Computed values

* α-Al2O3 (R-3c), Si on Al's site, charge 0, spin 1/2, about C3 symmetry, nucleus: Al with 6 O at 1.85 to 1.97 Å, 3.14 Å from the atom with the most spin, mean of 3 alike: r2SCAN on HSE06 geometries (remark: this charge is never the stable one) quadrupole coupling eQVzz/h of ²⁷Al 1.80 MHz, net spin on the atom (in its Voronoi cell) 0.002 electrons